DFT results

CoBa2I6 (space group C2/m)
functional: rVV10
lowest Γ-point phonon frequency excluding acoustic modes (imaginary reported as negative): -36.29 cm^-1

Sn2Si3Ge3 (space group Pm), under uniaxial strain of +1% in the [001] direction
functional: r2SCAN
remark: without LO-TO splitting
ω_max(Γ): 391 cm^-1

LaIn4AgS8 (space group R3m)
functional: r2SCAN
average volume per atom: 24.4 A^3/atom

YScLu4Ta2O14 (space group C2/m)
functional: PBEsol
average electronic part of the relative permittivity: 4.901
long-wavelength index of refraction (isotropic average): 2.214

InGa3P3As (space group R3m), -1% (0001) biaxial strain
functional: r2SCAN
remark: without LO-TO splitting
ω_max(Γ): 374 cm^-1

In2GaN2As (space group P3m1), shear strain of +3% between the [1-100] and [11-20] directions
functional: PBEsol
remark: without LO-TO splitting
ω_max(Γ): 582 cm^-1

PtF2Br2 (space group Cmmm)
functional: rVV10
average volume per atom: 19.2 A^3/atom

Mo2Si2C (space group P63/mmc), with the lattice vectors of Mo2Ga2C
functional: HSE06
calculated band-gap energy: 0.00 eV

Sr8RuIr3 (space group Pm-3m), under uniaxial strain of +1% in the [111] direction
functional: r2SCAN
DOS within ~0.4 eV of EF: 0.726 states/eV per atom
strain energy: 0.182 meV/atom
tension-positive uniaxial stress: 0.197 GPa

MoTlOCl4 (space group C2), -0.75% (100) biaxial strain
functional: rVV10
lowest Γ-point phonon frequency excluding acoustic modes (imaginary reported as negative): 34.56 cm^-1

Cs2NaHgF6 (space group Fm-3m), at 4 gigapascals
functional: r2SCAN
lattice parameter along the a axis: 8.736 Å
density: 6.012 g/cm^3
average nearest-neighbor distance ⟨dNN⟩: 2.353 Å
mean bond length between the Hg site and its 6 nearest neighbours: 2.164 Å

Cs2RuZnC6N6 (space group Fm-3m)
functional: PBEsol
c44: 1.95 GPa
νH: 0.436